Calculated properties

DFT (r2SCAN) gives ordered K1.5Na0.5RuO4 in C2/c, #15 a calculated band gap of 1.26 eV.